* HfTi5Si6 (Pmmm): PET-MAD-S 1.6 (machine-learned potential) lowest zone-center optical phonon frequency (negative if imaginary) -38.90 cm^-1
* kotulskite (PdTe) (P63/mmc): PBEsol lowest zone-center optical phonon frequency (negative if imaginary) 75.75 cm^-1
* fluorite-type CoSi2: PBEsol lowest zone-center optical phonon frequency (negative if imaginary) 341.7 cm^-1
* hexagonal-diamond Ge (P63/mmc), +2.4% biaxial strain in the (10-10) plane: GFN1-xTB (tight binding) lowest zone-center optical phonon frequency (negative if imaginary) 52.39 cm^-1
* PtSe2, sheet, -1% biaxial strain in its plane: GFN1-xTB (tight binding) lowest zone-center optical phonon frequency (negative if imaginary) 144.9 cm^-1
* Al4AsP3 (P-43m), -0.75% biaxial strain in the (111) plane: GFN1-xTB (tight binding) lowest zone-center optical phonon frequency (negative if imaginary) 95.21 cm^-1
* ZnCrSi (C2): SevenNet-l3i5 (machine-learned potential) lowest zone-center optical phonon frequency (negative if imaginary) 58.87 cm^-1
* MgCd2SeTe2 (Cm): MACE-MPA-0+D3(BJ) (machine-learned potential) lowest zone-center optical phonon frequency (negative if imaginary) 32.27 cm^-1
* BN (P-6m2), +3% biaxial strain in the (0001) plane, other dimensions held: GFN1-xTB (tight binding) lowest zone-center optical phonon frequency (negative if imaginary) 13.16 cm^-1
* NaHNb2O6 (R3): SevenNet-l3i5 (machine-learned potential) lowest zone-center optical phonon frequency (negative if imaginary) -1600 cm^-1
* NaYAsBr (P4/mmm), -2% biaxial strain in the (001) plane: optB88-vdW lowest zone-center optical phonon frequency (negative if imaginary) 64.41 cm^-1
* zinc-blende InAs (F-43m), +1% uniaxial strain along [111]: PBE lowest zone-center optical phonon frequency (negative if imaginary) 198.6 cm^-1
* LaLuO2S (P3m1), +1.5% biaxial strain in the (0001) plane: PBE lowest zone-center optical phonon frequency (negative if imaginary) 45.65 cm^-1
* GaSb-I, +1% uniaxial strain along [110]: MACE-MPA-0 (machine-learned potential) lowest zone-center optical phonon frequency (negative if imaginary) 197.7 cm^-1
* Na4B2O5 (C2/c), +2% biaxial strain in the (100) plane, other dimensions held: PBE lowest zone-center optical phonon frequency (negative if imaginary) 73.45 cm^-1, direction-averaged optical dielectric constant 2.422, long-wavelength refractive index n_∞ averaged over polarisation directions 1.556
* ordered Sc0.25In0.5Al0.25N (Cm): SevenNet-l3i5 (machine-learned potential) lowest zone-center optical phonon frequency (negative if imaginary) 90.65 cm^-1